Simulation summary

Compound; Symmetry; Method; Result
Sc4CPS2; P2/m; r2SCAN; "Bader partial charge averaged over Sc sites 1.73 e; Bader partial charge averaged over C sites -2.20 e; Bader partial charge averaged over P sites -1.81 e; Bader partial charge averaged over S sites -1.45 e"
TiSnO4 (titanium tin oxide); Cm; r2SCAN; "Bader partial charge averaged over Ti sites 2.38 e; Bader partial charge averaged over Sn sites 2.62 e; Bader partial charge averaged over O sites -1.25 e"
C24H32N8O6S2; P-1; r2SCAN+rVV10; "Bader partial charge averaged over C sites 0.19 e; Bader partial charge averaged over H sites 0.18 e; Bader partial charge averaged over O sites -1.21 e; Bader partial charge averaged over N sites -1.16 e; Bader partial charge averaged over S sites 3.17 e"
CrK2P2S7; C2/m; r2SCAN+rVV10; "Bader partial charge averaged over K sites 0.85 e; Bader partial charge averaged over Cr sites 1.42 e; Bader partial charge averaged over P sites 1.53 e; Bader partial charge averaged over S sites -0.88 e"
Ca-Ni-Rh-Zn compound Ca2NiRhZn; Imm2; r2SCAN; "Bader partial charge averaged over Ca sites 1.29 e; Bader partial charge averaged over Ni sites -0.87 e; Bader partial charge averaged over Rh sites -1.42 e; Bader partial charge averaged over Zn sites -0.30 e"
Cs2SF6; P-3m1; r2SCAN; "Bader partial charge averaged over Cs sites 0.94 e; Bader partial charge averaged over S sites 2.02 e; Bader partial charge averaged over F sites -0.65 e"
RbCeBeSe3 (rubidium cerium beryllium selenide); P21/m; r2SCAN+rVV10; "Bader partial charge averaged over Rb sites 0.82 e; Bader partial charge averaged over Ce sites 1.80 e; Bader partial charge averaged over Be sites 1.63 e; Bader partial charge averaged over Se sites -1.41 e"
MgCrF6 (magnesium chromium fluoride); P312; r2SCAN+U; "Bader partial charge averaged over Mg sites 1.81 e; Bader partial charge averaged over Cr sites 2.36 e; Bader partial charge averaged over F sites -0.70 e"
Y4Se7S; P1; r2SCAN; "Bader partial charge averaged over Y sites 1.97 e; Bader partial charge averaged over Se sites -0.93 e; Bader partial charge averaged over S sites -1.37 e"
Zr-Cu-Zn compound ZrCu3Zn9; C2/m; r2SCAN; "Bader partial charge averaged over Zr sites 1.50 e; Bader partial charge averaged over Cu sites -0.32 e; Bader partial charge averaged over Zn sites -0.06 e"
CaZnSi2 (calcium zinc silicide); Cmcm; r2SCAN; "Bader partial charge averaged over Ca sites 1.39 e; Bader partial charge averaged over Zn sites -0.13 e; Bader partial charge averaged over Si sites -0.63 e"
AcTl2SbTe4; P2/m; r2SCAN+rVV10; "Bader partial charge averaged over Tl sites 0.46 e; Bader partial charge averaged over Ac sites 1.87 e; Bader partial charge averaged over Sb sites 0.69 e; Bader partial charge averaged over Te sites -0.87 e"
La2CuScSe5 (lanthanum copper scandium selenide); Cmc21; r2SCAN; "Bader partial charge averaged over La sites 1.84 e; Bader partial charge averaged over Cu sites 0.35 e; Bader partial charge averaged over Sc sites 1.77 e; Bader partial charge averaged over Se sites -1.16 e"
Mg-Ag-Au compound Mg8AgAu2; Immm; r2SCAN; "Bader partial charge averaged over Mg sites 1.43 e; Bader partial charge averaged over Ag sites -3.61 e; Bader partial charge averaged over Au sites -3.93 e"
Ga4TiO8 (gallium titanium oxide); C2/m; r2SCAN; "Bader partial charge averaged over Ga sites 1.99 e; Bader partial charge averaged over Ti sites 2.38 e; Bader partial charge averaged over O sites -1.29 e"
Hf3Al3N (hafnium aluminum nitride); Fd-3m; r2SCAN; "Bader partial charge averaged over Hf sites 1.27 e; Bader partial charge averaged over Al sites -0.62 e; Bader partial charge averaged over N sites -1.94 e"
Ca2Au6Zn3; R-3c; r2SCAN; "Bader partial charge averaged over Ca sites 1.50 e; Bader partial charge averaged over Au sites -0.72 e; Bader partial charge averaged over Zn sites 0.44 e"
AlSnTaO6 (aluminum tin tantalum oxide); P-31c; r2SCAN; "Bader partial charge averaged over Al sites 2.60 e; Bader partial charge averaged over Sn sites 2.65 e; Bader partial charge averaged over Ta sites 3.04 e; Bader partial charge averaged over O sites -1.38 e"
K2ScCO7P; P21/m; r2SCAN; "Bader partial charge averaged over K sites 0.88 e; Bader partial charge averaged over Sc sites 2.17 e; Bader partial charge averaged over C sites 2.36 e; Bader partial charge averaged over P sites 3.88 e; Bader partial charge averaged over O sites -1.45 e"
ScZr2TiO (scandium zirconium titanium oxide); P4/mmm; r2SCAN; "Bader partial charge averaged over Sc sites 1.24 e; Bader partial charge averaged over Zr sites 0.32 e; Bader partial charge averaged over Ti sites -0.33 e; Bader partial charge averaged over O sites -1.56 e"
Pd2CuAs (palladium copper arsenide); Fm-3m; r2SCAN; "Bader partial charge averaged over Pd sites -0.17 e; Bader partial charge averaged over Cu sites 0.29 e; Bader partial charge averaged over As sites 0.06 e"
Sm-Co-Ga compound SmCoGa2; Cmmm; r2SCAN; "Bader partial charge averaged over Sm sites 1.54 e; Bader partial charge averaged over Co sites -0.60 e; Bader partial charge averaged over Ga sites -0.47 e"
V-Fe-Rh compound VFe4Rh; Cmmm; r2SCAN; "Bader partial charge averaged over V sites 0.92 e; Bader partial charge averaged over Fe sites 0.03 e; Bader partial charge averaged over Rh sites -1.02 e"
Y2ScRhGa3Sn2; Amm2; r2SCAN; "Bader partial charge averaged over Y sites 1.60 e; Bader partial charge averaged over Sc sites 1.49 e; Bader partial charge averaged over Rh sites -1.35 e; Bader partial charge averaged over Ga sites -0.18 e; Bader partial charge averaged over Sn sites -1.41 e"